{"formula": "Cs2SrCdCl6", "sg": "Fm-3m", "case": "neutral Sr interstitial, 30-atom cell", "xc": "LDA", "calculated maximum gap around the Fermi energy [eV]": 3.521, "calculated energy gap between occupied and unoccupied states [eV]": 0.000}
{"formula": "scandium gallium oxide (ScGaO₃)", "sg": "P6₃/mmc", "case": "neutral O interstitial, 30 atoms per supercell", "xc": "PBEsol", "maximum displacement of a host atom from its unrelaxed position [Å]": 0.583}
{"formula": "nickel silver sulfide (NiAgS₄)", "sg": "P2/c", "case": "neutral Ag vacancy, 24-atom supercell, elemental reference states", "xc": "MACE-MPA-0 (machine-learned potential)", "energy of formation [eV]": 0.47}
{"formula": "hafnium tungsten titanium oxide (Hf₂WTiO₈)", "sg": "Cmm2", "xc": "HISS", "remark": "doubtful", "calculated band gap E_g [eV]": 1.36}
{"formula": "lanthanum palladium silver germanide (La₂PdAgGe₂)", "sg": "P6̄m2", "case": "(112̄0) slab, t_film = 11.0 Å", "xc": "WC", "remark": "doubtful: it includes the strain energy of another functional's geometry", "surface energy γ [J/m^2]": 1.32}
{"formula": "WNbS₃Se", "sg": "P3m1", "case": "neutral Se vacancy (site 1 of 2), 48 atoms per supercell", "xc": "MS-PBEl", "remark": "doubtful: the cells may differ in a second way, such as a distortion that only some of them made, so their differences needn't come from the stated change", "mean density of states in a window of roughly ±0.4 eV centred on E_F [states/eV per atom]": 0.400}
{"formula": "NaCeSe2", "sg": "R-3m", "xc": "r2SCAN", "largest on-site spin moment [μB]": 0.991}
{"formula": "NiAu₄Cu₅ intermetallic", "sg": "P4/mmm", "xc": "r2SCAN", "formation energy [eV per atom]": -0.02}
{"formula": "NiAs-type NiTe", "xc": "PBEsol", "lattice parameter a [Å]": 3.970, "c lattice constant [Å]": 5.180, "calculated density [g/cm^3]": 8.749, "mean distance to the closest neighbouring atom [Å]": 2.611, "average nearest-neighbor distance around Ni (CN = 6) [Å]": 2.619, "measured": "a = 3.965, c = 5.365 Å (hexagonal), density = 8.37 g/cm³ (NiAs type, powder, X-ray density)"}
{"formula": "titanium vanadium oxide (TiVO₄)", "sg": "P2₁/m", "case": "(010) slab, t_film = 9.2 Å", "xc": "MACE-MPA-0+D3(BJ) (machine-learned potential)", "surface energy γ [J/m^2]": 0.65}
{"formula": "Al₂Ga₃AsNP₃", "sg": "C222₁", "xc": "PET-OMAD-S (machine-learned potential)", "polycrystalline longitudinal sound velocity [km s⁻¹]": 6.063, "transverse acoustic velocity v_T in polycrystalline form [km s⁻¹]": 3.297, "Debye temperature from elastic constants [K]": 415.5}
{"formula": "FeTi2O5", "sg": "Cmcm", "case": "(001) surface, 20.0 Å film", "xc": "HISS", "magnetic moment per atom [Bohr magnetons per atom]": 0.50}